According to r2SCAN+rVV10, Na3Mn2BiO6 (C2/m) (at 5 GPa) has a largest local magnetic moment (spin contribution) of 3.630 Bohr magnetons.

At the optPBE-vdW level, hexagonal Mo2Ga2C (P63/mmc) (uniaxial strain ε = -0.8% along [0001]) shows an atomic volume of 14.8 Å³/atom.

At the PBEsol level, Rb2LaReN4 (I-4) (remark: doubtful) shows a reciprocal of the direction-averaged inverse hole effective mass of 2.528 m0.

According to PET-OMat-S (machine-learned potential), tetragonal ZrTiCoIn (P4mm) has a Hill shear modulus of 25.58 GPa, a Young's modulus (Voigt–Reuss–Hill average) of 71.39 GPa, a single-crystal elastic constant C11 of 153.4 GPa, a single-crystal elastic constant C12 of 90.45 GPa, a single-crystal elastic constant C13 of 93.57 GPa and a single-crystal elastic constant C33 of 162.8 GPa.

At the PBEsol level, tetragonal TiZr3O8 (P-4m2) shows a ΔE_f of -3.38 eV per atom.

According to r2SCAN, hexagonal CsHgNO3Cl2 (P63/mmc) has an atomic volume of 21.8 Å³/atom.

According to LAK, orthorhombic TiMo2TaSi4 (Pmm2) (biaxially strained by -2.4% in the (100) plane) (remark: doubtful) has a density of electronic states g(E) within roughly 0.2 eV on either side of the Fermi level of 0.421 states/eV per atom.

At the MACE-MPA-0 (machine-learned potential) level, tetragonal FeCu4S5 (I-4) (remark: without LO-TO splitting) shows a top zone-centre optical mode of 346 cm⁻¹.